Computed values

clean (10$\bar{1}$0)-oriented GaN surface, Ga atom (in CH3Ga; bonded to C, and to 2 N and Ga of the surface) of reacted GaMe3 (split into CH3Ga (on Ga and N) and 2 × CH3 (on Ga)), adsorption density 1.01 nm⁻² by r²SCAN on r²SCAN+rVV10 geometries (remark: other products may be lower) → Bader charge of Ga (ground state) 1.40 e, Bader charge of Ga (with the core hole, counting its charge) 1.62 e, adsorbate's gain of Bader electrons with the core hole (which overstates the charge transfer) 0.46
Ga on W's site in amorphous WSi2, mean over sites by r2SCAN meta-GGA (remark: a learned potential made the glass) → Bader charge of Ga 0.19 e, Bader volume of Ga 13.5 Å³, magnetic moment of Ga 0 μB, distance from Ga to its nearest atom 2.48 Å
clean (110)-oriented GaAs surface, surface Ga atom (bonded to 3 As, and to C of the adsorbate; 0.3 Å below the adsorbate-free surface's top heavy atom) beside intact adsorbed MgCp2, adsorption density 0.74 nm⁻² by r²SCAN on r²SCAN+rVV10 geometries (remark: partly dissociated, with a bond stretched by over 18%) → Bader charge of Ga (ground state) 0.83 e, Bader charge of Ga (with the core hole, counting its charge) 0.78 e
3C-GaP, Cu substitutional on Ga, charge -2, atom: Ga with 4 P at 2.32 to 2.38 Å, 3.8 Å from the defect by r2SCAN meta-GGA → Bader charge of Ga (ground state) 0.78 e, change in the Bader charge of Ga (from the perfect crystal) -0.02 e
hydroxylated β-Ga2O3(010), with 5.8 terminal OH and 5.8 bridging OH per nm², surface Ga atom (bonded to 5 O, and to N of the adsorbate; 1.6 Å below the adsorbate-free surface's top heavy atom) beside the adsorbed product of the step O-H* + ZrCp(NMe2)3 → O-Zr(C5H5)(NMe2)2* + HNMe2, coverage 0.73 per nm² by r²SCAN on r²SCAN+rVV10 geometries (remark: the product may have lower forms) → Bader charge of Ga (ground state) 1.93 e, Bader charge of Ga (with the core hole, counting its charge) 2.27 e
bixbyite In$_2$O$_3$, complex formed by an In vacancy defect and a Ga substitutional on In, charge -1, on the In site with 6 O at 2.13 to 2.23 Å, atom: Ga with 5 O at 1.88 to 2.12 Å, part of the defect by r2SCAN meta-GGA → Bader charge of Ga (ground state) 1.91 e